the reaction BHF* → BF* + H* on Mo(111) was studied in optB88-vdW//rev-vdW-DF2 (remark: not checked against measurements), where its ΔE of reaction with adsorbates at infinite separation equals -0.16 eV. Within optB88-vdW//r2SCAN+rVV10, the reaction aniline → NHPh* + H* (by N-H scission, on the surface's metal atoms) on Ru(0001), with a quarter layer of O in hcp hollows (2×2) (1.01 nm² cell) (remark: not checked against measurements) is found to have a ΔE_rxn (separated reactants → adsorbed products) of -0.89 eV. Within r2SCAN+rVV10//rev-vdW-DF2, the reaction NHNH* → 2 NH* on Ir(111) (remark: not checked against measurements) is found to have a ΔE of reaction with adsorbates at infinite separation of -1.66 eV. The reaction O-H* + Hf(NMe2)4 → O-Hf(NMe2)3* + HNMe2 (Hf(NMe2)4 = tetrakis(dimethylamido)hafnium) at a full inhibitor layer of CF3COOH (bound by CF3COOH + OH* → C2O2F3* + H2O; 3.4 per nm²) on amorphous SiO2 with 4.1 OH per nm² (1.45 nm² cell) was studied in HSE06-D3(BJ)//r2SCAN+rVV10 (remark: not checked against measurements; one patch of a glass that a learned potential made; the slab has a lower form), where its ΔE_rxn (separated reactants → adsorbed products) equals -0.27 eV and its reaction energy including product desorption, relative to the separated reactants equals -0.13 eV. The etch step (*Si)2SiCl2 → the surface without it + SiCl2(g) (SiCl2 leaving; once the site has reacted with 1 HCl) on Si(111):H with one H per top Si (1.15 nm² supercell) was studied in r2SCAN+rVV10 (remark: this method missed its lab check on desorption), where its ΔE to the separated products equals 3.17 eV and its energy of the desorbed gaseous product relative to its adsorbed state equals 0.49 eV. Within r2SCAN+rVV10, the reaction O-Hf(C5H5)(NMe2)2* + OH → O-Hf(C5H5)(NMe2)(OH)* + NMe2 (ligand's substitution by a radical; following O-H* + HfCp(NMe2)3 → O-Hf(C5H5)(NMe2)2* + HNMe2; the grafted Hf is bonded to two O of the surface) on monoclinic HfO2(-111) ALD starting surface with 2.3 terminal hydroxyls and 2.3 bridging hydroxyls (OH) per nm² (1.31 nm² supercell) (remark: not checked against measurements) is found to have an E_rxn (separated products vs. separated reactants) of -2.24 eV. scission of surface-bound CH3C(C)O into surface-bound CH3CO and a carbon adatom on Rh(111) was studied in r2SCAN+rVV10//rev-vdW-DF2 (remark: not checked against measurements; the slab's lower magnetic state isn't used), where its ΔE of reaction with adsorbates at infinite separation equals -0.24 eV. Within rev-vdW-DF2, Ta(CH3)3Cl2* + AlCl2* -> Ta(CH3)3Cl* + AlCl3* on Al-terminated Al3Ta (110) (remark: this method puts whole depositions too far uphill; an adsorbed state has a lower form, perhaps behind a barrier) is found to have a ΔE of reaction with adsorbates at infinite separation of -2.29 eV. The reaction Hf(MeCp)2Me(OMe) → C14H19HfO* + H* (by C-H scission; Hf(MeCp)2Me(OMe) = methoxo(methyl)bis(methylcyclopentadienyl)hafnium) on bare W(110) (1.13 nm² cell) was studied in optB88-vdW//r2SCAN+rVV10 (remark: not checked against measurements), where its ΔE_rxn (separated reactants → adsorbed products) equals -3.14 eV. Within RPBE//r2SCAN+rVV10, the reaction HfCp(NMe2)3 → Hf(C5H5)(NMe2)2* + NMe2* (HfCp(NMe2)3 = (cyclopentadienyl)tris(dimethylamido)hafnium) on bare C54-TiSi2(001) (1.57 nm² cell) (remark: not checked against measurements; other bonds change too; the slab has a lower form) is found to have a ΔE_rxn (separated reactants → adsorbed products) of 0.29 eV.